Simulation summary

formula, symmetry, system, theory, remark, result
In5NAs3Sb, R3m, "(11-20) surface, 4.2 Å film", r2SCAN+SOC, -, E_vac − E_VBM 5.4 eV
Co5Pt4, -, "(110) film, about 11 Å thick ({100} on the underlying cubic axes)", DFT-HSE06, -, electronic density of states near the Fermi level (within about 0.2 eV) 0.331 states/eV per atom; spin polarization around the Fermi energy -31.62 %; maximum local spin moment 2.336 μB
RbK2NbO4, I-42m, -, DFT-PBEsol, -, compression modulus 31 GPa
Mg4NiCu, P4/mcc, -, DFT (LDA), doubtful: it includes the strain energy of another functional's geometry, formation energy from the elements -0.1 eV/atom
Sn2Ge7C3, Cm, "P substituting for C (site 2 of 3), 1 in 9", DFT-r2SCAN, -, electronic density of states near the Fermi level (within about 0.4 eV) 0.085 states/eV per atom
(010) Pb3S2Se surface, P21/m, 12.0 Å slab, r2SCAN+rVV10, -, E_vac − E_VBM 4.6 eV
LuAlO3, Imma, "neutral Li interstitial, 40-atom cell", DFT-r2SCAN, -, maximum host-atom displacement 0.446 Å
Pt6Ni5P, Immm, -, PBEsol+DMFT, -, maximum dynamically screened moment of a d shell in the paramagnetic state 0.484 μB; maximum equal-time d-shell moment 1.057 μB; ratio of the quasiparticle effective mass to the band mass 2.028